Within r²SCAN, MoAs2 (P-6m2) is found to have a density of 7.150 g/cm³, an average nearest-neighbour interatomic distance of 2.454 Å, a lattice constant a of 3.476 Å, a lattice parameter c of 5.456 Å and a mean Mo-site bond distance (CN = 6) of 2.515 Å.